Calculated properties

Formula, System, Method, Remark, Migration barrier (in all three dimensions) [eV]
3C-silicon carbide, "vacancy-mediated antimony diffusion on the silicon sublattice, q=+1, unpaired electrons: 2", RPA+ on HSE06's orbitals, The program warned of lost_moment; this method missed its lab check, 6.39